Calculated properties

HSE06 gives HfO2 (P42/nmc) (+3.6% shear strain between [001] and [110]) a mean distance to the nearest neighbour of 2.058 Å, a shortest distance from O to its first shell of neighbours of 2.058 Å and a longest distance from O to its first shell of neighbours of 2.067 Å.

PBEsol+SOC predicts that WMn2Pt (P4/mmm) has a net magnetic moment of 0.47 μB per atom.

PBEsol predicts that Si2Ge3C (Imm2) (remark: without LO-TO splitting) has a highest zone-center phonon frequency of 644 cm⁻¹.

SevenNet-l3i5 (machine-learned potential) predicts that Cs2AuI (Fm-3m) has a shear modulus (Hill average) of 3.71 GPa, a Young's modulus (Hill average) of 10.03 GPa, an elastic constant C11 of 18.57 GPa, an elastic constant C12 of 7.42 GPa, an elastic constant C44 of 2.82 GPa and a Poisson's ratio (Hill average) of 0.350.

PBEsol gives Ga2NP (P-4m2) a volume of 15.3 Å³ per atom.

HSE06 predicts that Ba2LaRuO6 (P-1) (under biaxial strain of +0.5% in the (100) plane) (remark: not the ground state; without LO-TO splitting) has a highest zone-center phonon frequency of 755 cm⁻¹.

HSE12s predicts that ordered YTe0.5Se0.5 (R3m) (uniaxial ε_[11-20] = +1.5%, ε_⊥ = 0) has a calculated band gap of 0.00 eV.

HSE06 predicts that Sr2PtZn3 (R-3m) has a formation energy of -0.37 eV per atom.